## CsHgInCl6 (P312), (11-20) surface, 6.8 Å film
HSE06 results
mean nearest-neighbour (NN) spacing: 2.530 angstrom
extent of the slab's atomic coordinates along the surface normal: 7.151 angstrom
minimum nearest-neighbour distance: 2.327 angstrom

## MnFeAl2 (Fm-3m), (110) surface, 6.1 Å film
PBEsol results
mean nearest-neighbour (NN) spacing: 2.467 angstrom
extent of the slab's atomic coordinates along the surface normal: 4.463 angstrom
minimum nearest-neighbour distance: 2.429 angstrom

## In2GaP2As (P-3m1), (10-10) surface, 9.9 Å film
r²SCAN results
mean nearest-neighbour (NN) spacing: 2.513 angstrom
extent of the slab's atomic coordinates along the surface normal: 10.79 angstrom
minimum nearest-neighbour distance: 2.214 angstrom

## Cl5 Cs1 Pb2(100) surface (Immm), 10.8 Å film
r²SCAN results
mean nearest-neighbour (NN) spacing: 2.938 angstrom
extent of the slab's atomic coordinates along the surface normal: 10.18 angstrom
minimum nearest-neighbour distance: 2.781 angstrom